DFT results

diamond-cubic Ge (space group Fd-3m), vanadium (V, which isn't a vacancy) on Ge's site | r2SCAN | distance from the V atom to its nearest neighbour, Ge (charge -1): 2.44 Å | displacement of the V atom from the lattice site (charge -1): 0.12 Å